Calculated properties

| Crystal | Space group | Case | Functional | Remark | Result |
|---|---|---|---|---|---|
| bare (111)-oriented aluminum surface | - | surface Al atom (bonded to 9 Al, and to Hf of the adsorbate; level with the adsorbate-free surface's top heavy atom; one of 3 alike) beside the adsorbed product of the step HfCl4 → HfCl3* + Cl*, coverage 0.91 per nm² | r²SCAN on r²SCAN+rVV10 geometries | the product may have lower forms | Bader charge of Al (ground state) -0.09 e; Bader charge of Al (with the core hole, counting its charge) -1.48 e |
| clean (110)-oriented RuAl surface | - | surface Al atom (bonded to 6 Ru and 2 Al, and to Mo of the adsorbate; 0.3 Å below the adsorbate-free surface's top heavy atom) beside intact adsorbed MoCl5, coverage 1.00 per nm² | r²SCAN on r²SCAN+rVV10 geometries | at best metastable, as a reacted form is lower | Bader charge of Al (ground state) 1.69 e; Bader charge of Al (with the core hole, counting its charge) 0.23 e |
| bare, unpassivated (0001) surface of the α polymorph of Al₂O₃ | - | surface Al atom (bonded to 3 O, and to O of the adsorbate; 0.3 Å above the adsorbate-free surface's top heavy atom) beside intact adsorbed H2O2, coverage 0.73 per nm² | r²SCAN on r²SCAN+rVV10 geometries | - | Bader charge of Al (ground state) 2.47 e; Bader charge of Al (with the core hole, counting its charge) 2.96 e |
| Al atom dissolved interstitially in amorphous Ta₃₆Si₁₄N₅₀ | - | relaxed from the largest voids, mean over sites | r2SCAN meta-GGA | a learned potential made the glass | Bader charge of Al (at rest) 2.36 e; Bader volume of Al (at rest) 4.6 Å³; magnetic moment of Al (at rest) 0.0 μB; distance from Al to its nearest atom (at rest) 1.86 Å |
| silylated SiO₂ (α-cristobalite, (101) face) with 2.4 –OSi(CH₃)₃ and 2.4 residual OH per nm² | - | Al atom (bonded to 3 C, and to O of the surface) of intact adsorbed AlEt3, coverage 0.61 per nm² | r²SCAN on r²SCAN+rVV10 geometries | one of several forms of this termination | Bader charge of Al (ground state) 2.29 e; Bader charge of Al (with the core hole, counting its charge) 2.36 e; adsorbate's gain of Bader electrons with the core hole (which overstates the charge transfer) 0.16 |
| wurtzite aluminium nitride | - | V_Al–C_N pair, charge -2, atom: Al with 3 N at 1.88 to 1.95 Å and 1 C at 1.92 Å, 1.9 Å from the defect | r2SCAN meta-GGA | - | Bader charge of Al (ground state) 2.37 e; change in the Bader charge of Al (from the perfect crystal) -0.03 e |
| tungsten mononitride | Pm-3m | point defect Alᵢ | r2SCAN meta-GGA | - | Bader charge of Al 2.55 e; magnetic moment of Al 0.0 μB; relaxation volume 7.5 Å³; shortest Al-N distance 1.96 Å |
| amorphous Al₂O₃ film between (111)-oriented platinum electrodes | - | Al atom (bonded to 6 O at 1.86 to 2.12 Å; 3.4 Å into the amorphous Al2O3 from the electrode's outer plane) in a stack | r2SCAN meta-GGA | one small model of the interface | Bader charge of Al (ground state) 2.59 e; gain of electrons on the atom with a core hole (in the bands within about 1 eV of the Fermi level) 0.00 |